Computed values

Compound, Case, Method, Remark, Result
OH-terminated amorphous InGaZnO₄ (6.9 OH nm⁻²), "surface Ga atom (bonded to 4 O, and to O of the adsorbate; 2.3 Å below the adsorbate-free surface's top heavy atom) beside intact adsorbed MeOH, coverage 0.86 per nm²", r2SCAN ΔSCF on r2SCAN+rVV10 geometries, "its lab check passed, but had no case like this; one small patch, and a learned potential made the glass; the surface is metastable, as it has a lower form; at best metastable, as a reacted form is lower", Ga 2p3/2 chemical shift referenced to the substrate's own Ga 2p3/2 line 0.55 eV; ΔBE_initial(Ga 2p3/2) vs. substrate peak 0.29 eV; ΔBE_final(Ga 2p3/2) vs. substrate peak 0.26 eV
the reaction Ru(acac)(CO)* → Ru(acac)* + CO* on Ru(0001), acac: acetylacetonate, harmonic transition-state theory on rev-vdW-DF2, this method missed its lab check on barriers, log10(k_f/s⁻¹) at 200 °C 10.5; log10(k_f/s⁻¹) at 300 °C 10.7; log10(k_f/s⁻¹) at 400 °C 10.9; log10 of the backward rate constant in site⁻¹ s⁻¹ at 300 °C and unit coverages 11.2
amorphous SiO₂ surface with an OH density of 4.1 nm⁻², "reaction O-H* + Zr(NMe2)4 → O-Zr(NMe2)3* + HNMe2 (Zr(NMe2)4 = tetrakis(dimethylamido)zirconium) at a full inhibitor layer of acetic acid (bound by AcOH + OH* → C2H3O2* + H2O; 3.4 per nm²), less one molecule per cell,, 1.45 nm² cell, gas at 10 Pa", transition-state theory on rev-vdW-DF2//r2SCAN+rVV10, "not checked against measurements; from a constrained structure, not a true saddle; one patch of a glass that a learned potential made; the slab has a lower form; with estimated vibrations", "log10 of the net rate per site in s⁻¹ at 150 °C, for this reaction in the absence of competing ones 3.2; log10 of the net rate per site in s⁻¹ at 250 °C, for this reaction in the absence of competing ones 1.6; log10 of the net rate per site in s⁻¹ at 350 °C, for this reaction in the absence of competing ones 0.5"
"Si(100)-(2×1), with one F on each dimer atom", "N atom (bonded to H and 2 C, and to Si of the surface) of intact adsorbed HNMe2, coverage 0.85 per nm²", r2SCAN ΔSCF on r2SCAN+rVV10 geometries, -, "N 1s BE (vs. E_vac of the adsorbate-free surface, one-point calibration to experiment) 406.40 eV"
amorphous HfO₂ surface with an OH density of 6.7 nm⁻², "trichloro(cyclopentadienyl)hafnium adsorbed on a full inhibitor layer of (dimethylamino)trimethylsilane (bound by SiMe3(NMe2) + H* → SiC3H9* + C2H7N; 2.5 per nm²), less one molecule per cell,, 1.19 nm² cell, gas at 10 Pa", transition-state theory on ωB97M-V//r2SCAN+rVV10, not checked against measurements; one patch of a glass that a learned potential made; with estimated vibrations, "log10 of the equilibrium site occupancy (fraction of sites) by the intact molecule at 250 °C, neglecting reactions -0.9"
amorphous Ga-Zn oxide (Ga:Zn = 1:1), "Ga atom (neighbours O at 1.80, 1.82 and 1.83 Å; nearest metal Ga at 3.06 Å; 1.78 Å from the defect) at an O vacancy (charge +1; the missing O was bonded to 3 Ga; nearest metals Ga at 1.8 Å, Ga at 2.0 Å, Ga at 2.1 Å, Zn at 3.3 Å and Zn at 3.6 Å)", r2SCAN, not checked against measurements; a learned potential made the glass; this method's Ga and In couplings were 30 to 70% too small in two measured radicals; the isotropic part lacks core polarization; this form is never the stable one in HSE06, isotropic ⁶⁹Ga hyperfine interaction A_iso 216 MHz; ⁶⁹Ga principal HFCC (smallest in magnitude) 192 MHz; gallium-69 principal hyperfine parameter A of intermediate magnitude 194 MHz; largest-magnitude principal component of the gallium-69 hyperfine interaction 264 MHz
Mo(110) with a terrace Cl coverage of 5.4 nm⁻², "etch step *MoO2 + *Cl → MoO2Cl(g) (the Mo is an adatom, and takes Cl from the terrace), 1.12 nm² cell", r2SCAN+rVV10, not checked against measurements; a lower path may exist, activation energy from the initial state 0.18 eV
clean TiN (100) facet, "reaction [C4H9O3P]H* + HfCl4 → [C4H9O3P]HfCl3* + HCl at a full inhibitor layer of butylphosphonic acid (bound by BuPO3H2 → PC4H10O3* + ½ H2; 5.6 per nm²), less one molecule per cell,, 1.78 nm² cell", rev-vdW-DF2//r2SCAN+rVV10, not checked against measurements; the separated products may be too high, E(separated products) − E(separated reactants) 1.17 eV